{"formula": "single ruthenium adatom on W(110) whose surface layer is a quarter Bi", "xc": "r2SCAN+rVV10", "remark": "probably depends on the cell's size; the added element's arrangement is assumed", "d_min(adatom–W) at the saddle point of the lowest-energy hopping path [Å]": 2.21, "h_TS of the easiest hop (zero at the clean surface's outermost atom) [Å]": 0.72, "Bader charge in the transition state (TS) of the easiest hop [e]": -0.41, "absolute Hirshfeld spin moment of the adatom at the saddle point of the easiest hop [μ_B]": 0.00}